Computed values

Within r2SCAN+rVV10, rhombohedral Cd₅Se₄S (space group R3m) is found to have a bulk modulus of 56 GPa. orthorhombic Ho₄BiS₂ (space group Cmcm) was studied in r2SCAN, where its bulk modulus equals 83 GPa. cubic YHf₃N₄ (space group Pm3̄m) was studied in r2SCAN+rVV10, where its bulk modulus equals 257 GPa. orthorhombic YAlN₂ (space group Pna2₁) was studied in r2SCAN, where its bulk modulus equals 155 GPa. CaHgO2 (space group R-3m) was studied in r2SCAN, where its bulk modulus equals 77 GPa. tetragonal CaIn (space group I4/mmm) was studied in r2SCAN, where its bulk modulus equals 38 GPa. Within r2SCAN, orthorhombic AlSiP₃ (space group Pnma) is found to have a bulk modulus of 92 GPa. tetragonal Cu₆TiO₈ (space group I422) was studied in r2SCAN, where its bulk modulus equals 151 GPa. Within r2SCAN, tetragonal Mn₄Fe₃Al (space group P4mm) is found to have a bulk modulus of 102 GPa. monoclinic BiIn₃S₄ (space group Cc) was studied in r2SCAN+rVV10, where its bulk modulus equals 37 GPa. BeGeAsP (space group Cc) was studied in r2SCAN, where its bulk modulus equals 84 GPa. Within r2SCAN+U, monoclinic Li₃CoMn₂O₆ (space group C2) is found to have a bulk modulus of 127 GPa.